Simulation summary

DFT-r2SCAN run on V_In with 2 added H near the a-HfO2/a-In2O3 interface, 0.8 Å from interface 1 on the amorphous In2O3 side (remark: one site in one model; not checked against measurements) finished: binding energy (positive if bound) relative to 2 separate atoms of interstitial H 4.9 Å into the amorphous In2O3 (Fermi level at mid-gap of amorphous In2O3) = 0.30 eV, binding energy (positive if bound) relative to 2 separate atoms of interstitial H 4.9 Å into the amorphous In2O3 (Fermi level at the CBM of amorphous In2O3) = 0.42 eV